First-principles data

Formula & Case & Theory & Remark & Electron capture cross section by direct multiphonon emission at 300 K for the defect in charge state 0 [cm²] \\
\hline
α-quartz SiO$_{2}$ & antimony-for-silicon substitution ($\mathrm{Sb_{Si}}$), overall spin moment 1 μB when the defect charge is 0, 0 μB when it is -1, metastable arrangement when it is 0 & HISS + one-dimensional multiphonon theory with HSE06 coupling & such values missed their lab check badly, and real capture can be far faster & 2.3e-22 \\